DFT results

With HSE06 with r2SCAN's spin-orbit shift, we obtain for ZrSSe on MoTe2 (remark: unreliable, as it has next to no gap) a theoretical E$_g$(MoTe$_2$) of 1.37 eV and a theoretical E$_g$(ZrSSe) of 1.38 eV.
With r2SCAN+rVV10 with HSE06 band edges, we obtain for the gold(111) (Fm$\bar{3}$m)/magnesium iodide (0001) (P$\bar{3}$m1) contact, fit 2 (remark: this method failed a lab check: a barrier's change between two metals on one substrate) a Φ$_{Bn}$ of 1.92 eV and a Φ$_{Bp}$ of 2.21 eV.
Calculations on P4/mbm Mo3B2(100) on Fm-3m CaO(100) with r2SCAN+rVV10 with HSE06 band edges (remark: this method failed a lab check: a barrier's change between two metals on one substrate) yield a Φ$_{Bn}$ of 1.53 eV and a Φ$_{Bp}$ of 3.78 eV.
Calculations on Ni$_2$BeZn in P4/mmm, #123 with DFT (r2SCAN) yield a theoretical band gap E$_g$ of 0.0 eV.
Calculations on P6/mmm YSi2(11-20) on P63/mmc MoTe2(0001) with r2SCAN+rVV10 (remark: this method failed a lab check: work of separation) yield an interfacial work of separation of 0.447 J/m^2.
Calculations on an yttrium orthosilicate (11$\bar{1}$) (C2/c)/RbO(011) (Immm) heterostructure with r2SCAN+rVV10 with HSE06 band edges yield a valence band offset (Y$_2$SiO$_5$ relative to RbO) of -2.23 eV and a conduction band offset (Y$_2$SiO$_5$ relative to RbO) of 0.832 eV.
With r2SCAN+rVV10, we obtain for Mo(110) on HfN(001) (rock salt structure) an interfacial work of separation of 3.69 J/m^2, a work of adhesion (capped at twice the metal surface energy) of 3.69 J/m^2, a contact angle of 84.6 degrees and an interfacial separation of 2.32 angstrom.
Calculations on R-3m PtCoO2(0001) on R-3c Al2O3(0001) with r2SCAN+rVV10 (remark: this method failed a lab check: work of separation) yield an interfacial work of separation of 2.26 J/m^2.
With r2SCAN+rVV10 with HSE06 band edges, we obtain for a film of beryllium(0001) on lanthanum oxide (0001) a Φ$_{Bn}$ of 2.37 eV.
With r2SCAN+rVV10 with HSE06 band edges, we obtain for a film of chromium(110) on tetragonal zirconia-structured hafnium oxide (101) a Φ$_{Bn}$ of 2.00 eV.
Calculations on a rubidium trisulfide (110) (Cmc2$_1$)/strontium metavanadate (100) (Pnma) junction with r2SCAN+rVV10 yield an interfacial work of separation of 0.275 J/m^2, a d$_{min}$ (film–substrate) of 2.79 angstrom and an interface dipole of -2.79 eV.
Calculations on a zinc selenide (110) (F$\bar{4}$3m)/sodium telluride (110) (Fm$\bar{3}$m) heterostructure with r2SCAN+rVV10 with HSE06 band edges yield a valence band offset (ZnSe relative to Na$_2$Te) of 0.0809 eV and a conduction band offset (ZnSe relative to Na$_2$Te) of -0.297 eV.
With r2SCAN+rVV10 with HSE06 band edges, we obtain for P-3m1 MgO2H2(0001) on Fm-3m KBr(110) a valence band offset (MgO$_2$H$_2$ relative to KBr) of -0.127 eV and a conduction band offset (MgO$_2$H$_2$ relative to KBr) of 0.900 eV.
Calculations on a copper(I) bromide (110) (F$\bar{4}$3m)/alumina(100) (C2/m) junction, fit 2 with r2SCAN+rVV10 yield an interfacial work of separation of 0.0818 J/m^2, a d$_{min}$ (film–substrate) of 2.06 angstrom and an interface dipole of 0.655 eV.
Calculations on F-43m CuCl(110) on Ima2 Ca2Al2O5(010) with r2SCAN+rVV10 with HSE06 band edges yield a valence band offset (CuCl relative to Ca$_2$Al$_2$O$_5$) of 2.07 eV and a conduction band offset (CuCl relative to Ca$_2$Al$_2$O$_5$) of -0.858 eV.
With r2SCAN+rVV10 with HSE06 band edges, we obtain for Fm-3m InTe(100) on P63mc AlN(0001)A, fit 2 (remark: this method failed a lab check: a barrier's change between two metals on one substrate) a Φ$_{Bn}$ of 2.61 eV and a Φ$_{Bp}$ of 3.03 eV.
With r2SCAN+rVV10, we obtain for a gallium oxide (100) (C2/m)/indium phosphide (110) (F$\bar{4}$3m) junction, fit 2 an interfacial work of separation of 0.576 J/m^2, a d$_{min}$ (film–substrate) of 2.23 angstrom and an interface dipole of 0.0313 eV.
Calculations on a palladium ditelluride (0001) (P$\bar{3}$m1)/molybdenum ditelluride (0001) (P6$_3$/mmc) junction, fit 2 with r2SCAN+rVV10 (remark: this method failed a lab check: work of separation) yield an interfacial work of separation of 0.314 J/m^2.
With r2SCAN+rVV10, we obtain for a zinc telluride (110) (F$\bar{4}$3m)/iron diselenide (010) (Pnnm) junction an interfacial work of separation of 0.369 J/m^2, a d$_{min}$ (film–substrate) of 2.50 angstrom and an interface dipole of -0.324 eV.
Calculations on a stack of two HgCdAsBr monolayers with r2SCAN+rVV10 (remark: this method failed a lab check: normal stiffness) yield an out-of-plane interlayer stiffness of 33.2 GPa/nm.
With r2SCAN+rVV10, we obtain for a niobium phosphide (101) (I4$_1$md)/calcium selenide (100) (Fm$\bar{3}$m) junction, fit 2 a d$_{min}$ (film–substrate) of 2.87 angstrom and an interface dipole of 1.33 eV.
Calculations on a mercuric fluoride (110) (Fm$\bar{3}$m)/tricalcium tungstate (010) (P2$_1$/c) heterostructure with r2SCAN+rVV10 with HSE06 band edges yield a valence band offset (HgF$_2$ relative to Ca$_3$WO$_6$) of -1.32 eV and a conduction band offset (HgF$_2$ relative to Ca$_3$WO$_6$) of -3.46 eV.
Calculations on a GaSb$_{0.5}$P$_{0.5}$/aluminum phosphide heterostructure (substrate: GaAs$_{0.61}$P$_{0.39}$(001)) with HSE06 + spin-orbit coupling yield a conduction band offset (AlP relative to GaSb0.5P0.5) of -0.557 eV and a theoretical E$_g$(AlP) of 2.05 eV.
Calculations on a titanium diantimonide (110) (I4/mcm)/zirconium silicate (110) (I4$_1$/amd) junction with r2SCAN+rVV10 (remark: this method failed a lab check: work of separation) yield an interfacial work of separation of 1.54 J/m^2.
Calculations on InGaTeO$_6$ in P321, #150 with hybrid DFT (HSE06) yield a theoretical band gap E$_g$ of 3.1 eV.
With r2SCAN+rVV10 with HSE06 band edges, we obtain for a barium fluoride (110) (Fm$\bar{3}$m)/gallium nitride (110) (F$\bar{4}$3m) heterostructure a valence band offset (BaF$_2$ relative to GaN) of -4.86 eV and a conduction band offset (BaF$_2$ relative to GaN) of 0.974 eV.
With r2SCAN+rVV10, we obtain for I4/mmm SnF4(001) on F-43m InP(110), fit 2 an interfacial work of separation of 0.408 J/m^2, a d$_{min}$ (film–substrate) of 2.33 angstrom and an interface dipole of 1.59 eV.
Calculations on barium deposited on germanium(110) with DFT (r2SCAN) yield an interfacial energy γ of -1.33 J/m^2.
With r2SCAN+rVV10, we obtain for a copper diselenide (101) (Pnnm)/tin(IV) fluoride (001) (I4/mmm) junction a d$_{min}$ (film–substrate) of 2.90 angstrom and an interface dipole of -1.72 eV.
Calculations on a hafnium nitride (100) (Fm$\bar{3}$m)/beryllium oxide (10$\bar{1}$0) (P6$_3$mc) junction, fit 2 with r2SCAN+rVV10 yield a d$_{min}$ (film–substrate) of 1.80 angstrom and an interface dipole of 0.0343 eV.
With DFT-PBEsol, we obtain for a Lu$_4$Nb$_5$Mo$_3$Ga$_6$C$_6$(1 3 3) slab in Cm, #8 a specific surface energy of 2.0 J/m^2.
With r2SCAN+rVV10 with HSE06 band edges, we obtain for a lanthanum oxyselenide (0001) (P$\bar{3}$m1)/RbLaO$_2$(10$\bar{1}$1) (R$\bar{3}$m) heterostructure a valence band offset (La$_2$O$_2$Se relative to RbLaO$_2$) of 1.39 eV and a conduction band offset (La$_2$O$_2$Se relative to RbLaO$_2$) of -0.0932 eV.